{"formula": "InGaZnO4 in the amorphous phase", "case": "In atom (with a share of the trapped electrons; neighbours O at 2.16, 2.17, 2.22, 2.26 and 2.30 Å; nearest metal In at 3.03 Å; 1.9 Å from the defect) at an O vacancy with one H 2.4 Å away (charge -1; as H on metal; the missing O was bonded to 3 In and 1 Ga; the metals nearest to the vacant site are Ga at 1.4 Å, In at 1.9 Å, In at 2.1 Å, In at 2.5 Å and Ga at 3.4 Å)", "xc": "r²SCAN", "remark": "not checked against measurements; a learned potential made the glass; it may ionize in a larger cell; metals trap two of the electrons, and in HSE06 such forms are almost never as stable as charge +1; without the cell's charged background, about 0.2 eV higher per unit of positive charge; with the core hole its sign may differ", "initial-state chemical shift of the In 1s binding energy from its mean in the defect-free film [eV]": 0.24, "In 1s BE shift (initial state only, same atom, defective minus pristine) [eV]": 0.36}